When a Te-for-O substitution (TeO) in alpha-Al₂O₃ (total spin moment of 0 μB in the 0 charge state and 1 μB in the -1 charge state) is calculated with HISS (remark: one charge is never the lowest (negative U); one vibration describes it poorly; from an extrapolated curve; such values missed their lab check), the Huang Rhys factor (charge -1, from the geometry of charge 0) is 100. When a Ge-for-Y substitution (GeY) in cubic Y₂O₃ (Ia-3) (Y site surrounded by 6 O atoms averaging 2.28 Å away, m_tot(q = -1) = 0 μB, m_tot(q = -2) = 1 μB, q = -1 not in its ground-state configuration) is calculated with DD-r2SCAN (remark: one vibration describes it poorly; such values missed their lab check), the Huang Rhys factor (charge -1, from the geometry of charge -2) is 60, the effective phonon energy (charge -1, along the -1/-2 configuration coordinate) is 22 meV, the Huang Rhys factor (charge -2, from the geometry of charge -1) is 69 and the effective phonon energy (charge -2, along the -1/-2 configuration coordinate) is 21 meV.